Simulation summary

| Compound | Symmetry | System | Theory | Remark | Result |
|---|---|---|---|---|---|
| TaN (tantalum nitride) | P-62m, #189 | ε-phase structure, in tension along [2-1-10], other stresses relaxed | r2SCAN | - | interatomic distance of the most elongated Ta-N neighbor pair at 20.6% strain in tension 2.623 Å; interatomic distance of the most elongated Ta-N neighbor pair at 20.9% strain in tension 2.702 Å; interatomic distance of the most elongated Ta-N neighbor pair at 21.2% strain in tension 2.812 Å; interatomic distance of the most elongated Ta-N neighbor pair at 22.5% strain in tension 4.172 Å |
| splitting of surface-bound SiHCl₃ into surface-bound SiHCl₂ and Cl on the Co/Si-terminated (100) face of CoSi already carrying 4.3 PF₃ adsorbates per square nanometer | - | 1.17 nm² cell | optB88-vdW//rev-vdW-DF2 | the same calculation in rev-vdW-DF2 missed its lab check on clean surfaces' barriers; the saddle has no imaginary mode on a rigid slab; an earlier saddle may be higher | reverse activation energy relative to the separately adsorbed products 1.76 eV; transition-state energy relative to the gas-phase reactant 0.57 eV |
| the aqueous cleavage of the Si-Ge bond of Si(GeH3)(OH)2-GeH3 (a cluster model of SiGe) by water | - | 2 further explicit waters, in pure water, associative path | B3LYP-D4/C-PCM | this method missed its lab check; ωB97M-V's barriers for Ge and SiGe are far above those from measured etch rates | rise in G at 25 °C evaluated between the same two points as the ωB97M-V barrier 75.1 kJ/mol |
| an extra Rh atom in amorphous Hf2Si2O5N2 | - | charge 0, mean over cells | HSE06 on r2SCAN geometries | not checked against measurements; a learned potential made the glass | ΔE‡ for 10 Å migration from the lowest-energy site 1.91 eV |
| wurtzite gallium nitride | P6₃mc, #186 | complex formed by a manganese-for-gallium substitution and a zinc-for-gallium substitution, charge -1, spin 2, about Cs symmetry, nucleus: Ga with 4 N at 1.91 to 1.96 Å, 3.17 Å from the atom with the most spin, mean of 2 alike | DD-PBE0 on HSE06 geometries | - | ⁶⁹Ga nuclear quadrupole coupling eQV_zz/h -7.79 MHz; net unpaired spin inside the atomic Voronoi polyhedron 0.014 electrons |
| Cl-terminated Si(100)-(2×1) (one Cl per dimer atom) | - | F atom (bonded to Si of the surface; 1.4 Å below the adsorbate-free surface's top heavy atom) of reacted SF4 (split into F2S (with no bond to the surface) and 2 × F (on Si)), coverage 0.85 per nm² | r2SCAN+rVV10 | other products may be lower | d(F–Si_surf) 1.62 Å |
| hydroxylated α-Al2O3(0001), with 15.3 bridging OH per nm² | - | reacted TaBr5 (turned into Br5HOTa (with OH from the slab, with no bond to the surface)), coverage 0.73 per nm² | r2SCAN on r2SCAN+rVV10 geometries | other products may be lower | change in vacuum level on adsorption (after minus before) 1.91 eV |
| polar orthorhombic HfO₂ (space group Pca2_1) with 3.12% of the cations replaced by Mg and 3.12% by Mo | - | stress-free, one quasi-random Hf30MgMoO64 cell | r2SCAN+rVV10 | not checked against measurements | BH 213 GPa; Hill-averaged shear modulus 115 GPa |
| monoclinic ZrO₂(-111) fluorinated to 18.0 F nm⁻² | - | etch step HBr(g) → Br (on 1 Zr) + H (on 1 O), with the surface's Zr-F and Zr-F formed, and O-Zr and Zr-F parted (HBr splitting its H-Br bond, starting over Zr and O), 1.33 nm² cell | r2SCAN+rVV10 | the surface is metastable, as it has a lower form | highest occupied level of the slab relative to the vacuum level before reaction -9.62 eV; lowest unoccupied orbital energy of the initial slab on the absolute vacuum scale -4.91 eV; shift in the cell's outward dipole moment in the adsorbed-product state, referenced to the surface before the step 0.04 e Å |
| wurtzite aluminum nitride | - | complex formed by a scandium-for-aluminum substitution and interstitial hydrogen, net spin 0 μB at charge +1 and 1 μB at charge 0, in a metastable form at charge 0 | r2SCAN | one charge is never the lowest (negative U); such values missed their lab check | relaxation energy in charge state +1, from the equilibrium geometry of charge state 0 1.14 eV; Huang–Rhys S of the final charge state +1 after a vertical transition at the geometry of charge state 0 20; ħΩ (charge +1, +1/0 configuration coordinate) 51 meV; relaxation energy in charge state 0, from the equilibrium geometry of charge state +1 0.89 eV; Huang–Rhys S of the final charge state 0 after a vertical transition at the geometry of charge state +1 16; ħΩ (charge 0, +1/0 configuration coordinate) 49 meV |
| monoclinic HfO₂(-111) hydroxylated to 2.3 bridged and 2.3 terminal OH groups/nm² | - | O atom (bonded to C; O-C 1.14 Å; one of 2 alike) of intact adsorbed Cr(CO)6, coverage 0.76 per nm² | HSE06 ΔSCF on r2SCAN+rVV10 geometries | not checked against measurements; a bond of the surface opens; less sure, as electrons probably drifted into a level that the hole pulls down | O 1s core-level shift (CLS) from the line of O bound to C in gas-phase Cr(CO)₆ -1.37 eV |
| Na-doped CdTe (F-43m, 9.0×10²⁰ cm⁻³, 6.25% of Cd sites substituted) | - | periodic array of neutral dopants, at the undoped r2SCAN+rVV10 lattice, site symmetry -43m | r2SCAN | not checked against measurements | average Na nearest-neighbor distance 2.927 Å; shift of Na away from its nominal lattice site 0.00 Å; mean NN distance dNN of the replaced atom (undoped host) 2.822 Å |
| WC (tungsten carbide) | P-6m2, #187 | interstitial fluorine (Fᵢ) diffusion, on the way F takes a site of C and pushes that atom out | r2SCAN+rVV10 on rescaled r2SCAN geometries | not checked against measurements; a lower path may have been missed | classical energy barrier to three-dimensional migration (no ZPE) 3.67 eV; 3D diffusion barrier with r2SCAN zero-point correction 3.62 eV |
| HCl* to Cl* + H* step over Si-terminated NiSi₂(111) pre-covered by Ni at 15.6 per nm² | - | 1.15 nm² cell | RPBE//rev-vdW-DF2 | not checked against measurements | ΔE_rxn (species adsorbed separately) -0.44 eV |
| reaction Al(Me-amd)(C2H5)2* → Al(Me-amd)(C2H5)* + C2H5* on Al/Cu-terminated η2-CuAl(001) (axes b < c < a) | - | Me-amd: N,N'-dimethylacetamidinate | rev-vdW-DF2 | this method puts whole depositions too far uphill | ΔE_rxn (species adsorbed separately) -0.98 eV |
| non-crystalline In-Zn oxide of metal composition In:Zn = 1:2 | - | O atom (neighbours Zn at 1.92 Å (which has 4 O), Zn at 1.92 Å (4 O), Zn at 2.01 Å (4 O), Zn at 2.20 Å (4 O)), defect-free, quenched sample 3, 1 eV broadening, energy scale calibrated to ZnO's measured peak | r2SCAN with half a core hole | such values missed their lab check; a learned potential made the glass | O K-edge absorption threshold (taken at a cross-section of 0.25 Mb) 531.73 eV; center of mass of the O K-edge XAS spectrum between 528 and 548 eV 538.79 eV; O K-edge NEXAFS peak position (1st of 3) 534.4 eV; O K-edge absorption peak energy (2nd of 3 peaks) 537.7 eV; O K-edge XAS peak energy E_peak (3rd of 3) 547.1 eV |